[PBEsol ΔSCF on r2SCAN geometries] monoclinic zirconia, Ge dopant on a Zr site (GeZr), charge 0, atom: O with 3 Zr at 2.06 to 2.12 Å, 2.9 Å from the defect (remark: such values missed their lab check): O 1s binding energy shift with respect to the corresponding site in the pristine bulk = -0.60 eV, O 1s core-level shift with respect to the site-averaged pristine bulk value = -0.37 eV
[RPBE//rev-vdW-DF2] the reaction AlHCl* → AlH* + Cl* on Co(0001) (remark: this method puts whole depositions too far uphill): surface reaction energy ΔE, each adsorbate in its own cell = -0.16 eV
[r2SCAN-D4//ωB97X-D3(BJ)] reaction C2H5Cl(g) + e⁻ → CH2Cl(g) + CH3⁺(g) + 2e⁻, parent molecule: chloroethane: thermochemical reaction threshold ΔE(0 K) = 13.55 eV
[r²SCAN] amorphous multicomponent oxide with In, Ga and Zn cations in a mole ratio of 2:1:2, In atom (bonded to 6 O; to 5 O without the defect; 2.66 Å from the defect) at interstitial H (charge +1; as a hydroxyl; nearest metals In at 2.6 Å, Zn at 2.7 Å, In at 2.7 Å, In at 2.7 Å and In at 2.8 Å) (remark: not checked against measurements; a learned potential made the glass; without the cell's charged background, about 0.2 eV higher per unit of positive charge; with the core hole its sign may differ): In 1s XPS binding energy shift (initial-state approximation) referenced to the mean of all In sites in the defect-free film = 0.09 eV, defect-induced initial-state shift in the In 1s binding energy of the same atom = 0.26 eV
[CCSD(T)//ωB97X-D3(BJ)] gas-phase dissociative electron attachment e⁻ + InMe(OEt) → InMe + OEt⁻ (remark: not checked against measurements): thermochemical reaction threshold ΔE(0 K) = 0.20 eV
[ωB97M-V/SMD//B3LYP-D4 with no outer waters] [Fe(NH2OH)2(H2O)4]²⁺(aq), octahedral, quintet, ligand bound by 2 O on N, protonated at amine N ×2; ligand, in any protonation state: hydroxylamine: IAO charge on Fe = 1.41 e, average IAO charge per NH2OH ligand = 0.12 e, average IAO charge per water ligand = 0.09 e, highest IAO charge on any H atom = 0.434 e, atomic spin population of iron = 3.77
[r²SCAN] P-substituted 3C-SiC (F-43m) at a doping level of 1.8×10²¹ atoms/cm³ (3.7% of Si lattice positions), non-SOC calculation, ordered array of neutral impurities, host at its undoped r2SCAN lattice constants (remark: the same calculation in HSE06 missed its lab check): computed Eg(charged) − Eg(neutral) for the undoped host with as many extra electrons in jellium = -0.016 eV, optical effective mass of the undoped host with the same number of electrons added in a jellium background = 0.380 m_e, unscreened ħω_p (undoped host, same electron count, jellium background) = 2.55 eV
[r²SCAN] bixbyite indium oxide [Ia-3, No. 206], interstitial As diffusion, path: the lowest for long-range travel, charge +3 (remark: a rival form or path lies close; not checked against measurements): ΔP_min, lowest principal value of the transition-state elastic dipole tensor less the orientational average of the ground-state one (P > 0 for expansion) = -1.1 eV, ΔP2 (ΔP1 ≤ ΔP2 ≤ ΔP3), principal values of the saddle-point elastic dipole minus the orientation-averaged ground-state dipole, positive = expansive = 5.1 eV, largest principal value of the saddle-point elastic dipole tensor relative to the orientationally averaged ground-state dipole tensor (positive for lattice expansion) = 8.6 eV
[HSE06-D3(BJ)//r2SCAN+rVV10] α-cristobalite SiO2(101) with 4.9 single silanols per nm², reaction O-HfCl3* + tBuOH → O-HfCl2(OtBu)* + HCl (co-reactant's ligand exchange; following O-H* + HfCl4 → O-HfCl3* + HCl; the grafted Hf is bonded to one O and one OH of the surface), 1.63 nm² cell (remark: not checked against measurements): E_ads before reaction (negative = bound) = -1.12 eV, reaction energy with both reactants and products at infinite separation = 0.10 eV, reaction energy at the most stable site found, from separated reactants to separated products = -0.11 eV, reaction energy ΔE, separated reactants → adsorbed products (before desorption) = -0.31 eV, E_des (product) = 0.41 eV
[RPBE//r2SCAN+rVV10] initially bare m-HfO2(-111) after substitution of 5.3 O/nm² by 2 F per O removed, reaction O(surface) + 2 HF(g) → 2 F(surface) + H2O(g), lateral cell area of 1.31 nm² (remark: not checked against measurements): average reaction energy from zero to this coverage = -1.42 eV, average ΔE of reaction over the coverage range from 3.1 per nm² to the present coverage = -1.06 eV
[r2SCAN+rVV10] a free-standing (101) film of 4 cation layers cut from polar orthorhombic (Pca21) Hf0.5Zr0.5O2, polar axis c, Hf and Zr in alternate planes, bare (remark: not checked against measurements): mean bond distance from O to its 2 nearest-neighbor cations at the surface the polarization points toward = 1.99 Å, average Bader charge of O_2c on the P+ surface = -1.25 e, mean bond distance from O to its 3 nearest-neighbor cations at the surface the polarization points toward = 2.14 Å, average Bader charge of O_3c on the P+ surface = -1.32 e
[PBE0-D3(BJ)//ωB97X-D3(BJ)] reaction BH(g) → B(g) + H(g) (remark: not checked against measurements): dissociation energy at 0 K = 3.34 eV
[r2SCAN+rVV10] bare Cu(111), reaction Hf(NEtMe)4 → C12H31HfN4* + H* (by C-H scission; Hf(NEtMe)4 = tetrakis(ethylmethylamido)hafnium) at a full inhibitor layer of ethanol (bound by EtOH → C2H5O* + ½ H2; 4.7 per nm²), less one molecule per cell,, 1.48 nm² cell (remark: not checked against measurements): apparent barrier (transition state vs. separated reactants) = 0.25 eV, ΔE‡ (from the adsorbed state) = 1.21 eV, ΔETS = ETS(with inhibitor) − ETS(without inhibitor), best site on each surface = 1.58 eV
[DD-r2SCAN] diamond-cubic Ge [Fd-3m], Hg on Ge's site, net spin 2 μB at charge 0 and 1 μB at charge -1 (remark: the spin is unsure; depends on the cell's size; such values missed their lab check): vertical PL energy, conduction band electron captured by the defect at q = 0 = 0.50 eV, vertical optical ionization energy, electron to the conduction band, initial charge state -1 = 0.56 eV, vertical emission energy for radiative capture of a hole by the defect in charge state -1 = 0.14 eV, vertical optical transition energy for hole ionization at q = 0 = 0.21 eV
[harmonic transition-state theory on rev-vdW-DF2] HCHO* dissociation to CH2* + O* on the Al3Sc(111) surface exposing both Al and Sc (remark: this method missed its lab check on barriers): log10 of the rate constant of the forward reaction in s⁻¹ at 200 °C = 7.0, log10 of the rate constant of the forward reaction in s⁻¹ at 300 °C = 8.1, log10 of the rate constant of the forward reaction in s⁻¹ at 400 °C = 8.9, 300 °C reverse rate constant per site at unit coverages, log10(k/s⁻¹) = -9.2, log10 γ at 300 °C, γ = reaction probability per gas-surface collision = 0.0
[r²SCAN] carbon (C) [Fd-3m, No. 227], constant hydrostatic P = −2 GPa, tension ∥ [100], other σij relaxed, σ and ε referenced to the state under P alone: true axial stress σt under 15% tensile strain = 135.6 GPa, true axial stress σt under 17.5% tensile strain = 151.5 GPa, true axial stress σt under 20% tensile strain = 165.5 GPa, true axial stress σt under 22.5% tensile strain = 177.6 GPa, true axial stress σt under 25% tensile strain = 187.7 GPa, true axial stress σt under 27.5% tensile strain = 195.8 GPa
[scalar-relativistic r2SCAN] neutral Sr atom interacting with a neutral Cs atom in vacuum, interaction energy as a fraction of the bare internuclear repulsion, lowest state identified (remark: not checked against measurements): interatomic screening function at 0.35 Å separation = 0.0948, interatomic screening function at 0.4 Å separation = 0.0742, interatomic screening function at 0.45 Å separation = 0.0597, interatomic screening function at 0.5 Å separation = 0.0492, interatomic screening function at 0.6 Å separation = 0.0345, interatomic screening function at 0.7 Å separation = 0.0239
[PBE0-D3(BJ) on r2SCAN+rVV10 geometries] hydrogenated amorphous silicon carbon nitride (SiCN:H) with 21 at.% H (model composition Si46N32C26H28), reaction Si-N + HF → Si-F + H-N of one molecule with one Si-N bond, cleavage of one typical 1.73 Å bond between the attacked Si (bonded to 2 N, 2 C) and N (bonded to 3 Si, at 121° and 122° to the cleaved bond) (remark: the glass is a bond-switching model; this glass's gap and easiest reactions may be those of defects): computed band gap at Γ of the host cell before the molecule is added = 4.64 eV, computed Eg (supercell, Γ, pre-reaction complex) = 4.58 eV
[PBE0-D3(BJ)/SMD//B3LYP-D4] aqueous cleavage of the Hf-N bond of Hf(NH2)3-NHHf(NH2)3 (a cluster model of a nitrogen-rich nitride of Hf) by acid hydrolysis with H3O⁺, 3 additional explicit water molecules, 1 M etchant, hydrolysis (remark: this method missed its lab check; the change with temperature is unreliable; the metal has fewer neighbors than in many solids, so may react far more easily than its film; the metal may hold too few waters; ωB97M-V's barriers on metals are below measured ones; forms with a further bridge, which can be much lower, were left out): decadic logarithm of the Eyring–Polanyi rate per bond in s⁻¹ at 80 °C with etchant at 1 mol dm⁻³ = 8.6, decadic logarithm of the Eyring–Polanyi rate per bond in s⁻¹ at 160 °C with etchant at 1 mol dm⁻³ = 9.6
[rev-vdW-DF2] surface-bound Nb(CH3)3 on silicon-terminated NbSi2(10-12) (remark: this method missed its lab check; the surface itself rearranges): ΔEf (vs. Nb(s), CH4(g), H2(g)) = 1.38 eV
[PBE0-D3(BJ) on r2SCAN+rVV10 geometries] amorphous Si2N2O, reaction Si-O + H2 → Si-H + H-O of one molecule with one Si-O bond, at one 1.65 Å bond picked as typical, with the attacked Si bonded to 1 O and 3 N, and the leaving O to 2 Si at an angle of 115° to the bond (remark: a learned potential made the glass): computed band gap at Γ of the host cell before the molecule is added = 5.38 eV, computed Eg (supercell, Γ, pre-reaction complex) = 5.37 eV, computed Eg(Γ) at the transition state = 5.08 eV, computed zone-center band gap of the reacted supercell = 5.41 eV
[r²SCAN] iridium (Ir) [Fm-3m, No. 225], Ir-site Sn at the (111) ISF (remark: not checked against measurements): E_seg at the site nearest the fault plane, negative for binding = -0.294 eV
[harmonic transition-state theory on optB88-vdW//rev-vdW-DF2] Al(N(CH3)2)Cl* decomposition to Al(N(CH3)2)* + Cl* on the aluminum-terminated (110) surface of Al3Ta (remark: the same calculation in rev-vdW-DF2 missed its lab check on barriers): log10 of the rate constant of the forward reaction in s⁻¹ at 200 °C = 4.8, log10 of the rate constant of the forward reaction in s⁻¹ at 300 °C = 6.2, log10 of the rate constant of the forward reaction in s⁻¹ at 400 °C = 7.1, 300 °C reverse rate constant per site at unit coverages, log10(k/s⁻¹) = 13.0
[HSE06 on r2SCAN geometries] amorphous InGaZnO4 generated with a cooling rate of 3 K/ps, O atom (bonded to 1 Ga and 2 Zn; 3.65 Å from the defect) at an O vacancy (charge 0; the missing O was bonded to 1 In and 2 Ga; nearest metals Ga at 1.5 Å, Ga at 1.7 Å, In at 2.4 Å, In at 3.2 Å and Ga at 3.6 Å) (remark: such values missed their lab check; a learned potential made the glass): oxygen-17 quadrupolar coupling C_Q = 4.89 MHz
[HSE06] O_i defect in amorphous In-Ga-Zn oxide, cation ratio In:Ga:Zn = 2:3:1, per-site values, averaged (remark: a learned potential made the glass; not checked against measurements, and a related check on crystals missed; the RPA puts such levels lower in energy): E_CBM - E(0/2-) = 1.11 eV
[PBE0-D3(BJ)] gaseous HfF4: permanent dipole moment = 0.01 D, E_HOMO = -12.18 eV, computed frontier orbital energy gap = 11.22 eV, zero-point energy (ZPE) = 21.0 kJ mol⁻¹, absolute entropy at 298 K and standard pressure = 327 J/(mol K)
[PBEsol (partly with r2SCAN force constants) + T-matrix and Boltzmann transport] cubic boron arsenide [F-43m, No. 216], Si dopant on an As site (SiAs), defects of charge -1 at 1 × 10²⁰ cm⁻³, no scattering by free electrons or holes (remark: the same calculation in r2SCAN missed its lab check on dopants that give free carriers): kL (T = 300 K, boundary scattering length 20 nm) = 20.0 W/m·K, kL (T = 300 K, boundary scattering length 100 nm) = 61.4 W/m·K, kL (T = 300 K, boundary scattering length 1000 nm) = 152 W/m·K
[r²SCAN] F-43m 3C-SiC with 1.56% Bi occupancy of the C site (7.6×10²⁰ cm⁻³), non-SOC calculation, ordered array of neutral impurities, host at its undoped r2SCAN lattice constants (remark: the same calculation in HSE06 missed its lab check): Drude effective mass of the dopant-free host with as many conduction electrons, modelled with rigid bands = 0.343 m_e, unscreened plasma energy of the undoped host in the rigid-band approximation at the same electron concentration = 1.74 eV
[r²SCAN] polar o-Hf0.5Zr0.5O2 co-doped with cation-site La (6.25%) and anion-site F (3.12%), mechanically free, single Hf15Zr15La2O62F2 SQS, monodomain, long axis as 1, polarization as 3, sign of P taken from the fluorite reference (remark: not checked against measurements): elastic tensor component C44 = 84 GPa, elastic tensor component C55 = 75 GPa, elastic tensor component C66 = 112 GPa
[r²SCAN] wurtzite Al0.67Sc0.33N alloyed with Ca and Hf at 2.08% and 2.08% of the cation sites, respectively, zero stress, one Al30Sc16HfCaN48 special quasirandom structure (SQS), single-domain (remark: not checked against measurements): e33 = 2.47 C m⁻², e31 = -0.68 C m⁻², e15 = -0.23 C m⁻², e31,f piezoelectric coefficient of a substrate-clamped film = -2.28 C m⁻²
[transition-state theory on HSE06-D3(BJ)//r2SCAN+rVV10] unpassivated, adsorbate-free p(2x2) Si(100) with asymmetric surface dimers, Si2H6 adsorbed, lateral cell area: 1.18 nm² (remark: not checked against measurements): kB T² d ln k_des/dT for molecular desorption at 250 °C = 0.75 eV, log10[k_des,mol (s⁻¹)] at 150 °C = 6.9, log10[k_des,mol (s⁻¹)] at 250 °C = 8.6, log10[k_des,mol (s⁻¹)] at 350 °C = 9.7, log10[k_des,mol (s⁻¹)] at 450 °C = 10.5
[ωB97M-V/SMD//B3LYP-D4 with no outer waters] aqueous conversion of [Ta(CHO2)(OH)4(H2O)] (distorted octahedral, singlet, ligand bound by 1 carboxyl O) to [Ta(CHO2)(OH)4] (octahedral, singlet, ligand bound by 2 carboxyl O), balanced by liquid water; ligand, in any protonation state: formate (remark: not checked against measurements): standard Gibbs free energy change at 25 °C = 12.5 kJ mol⁻¹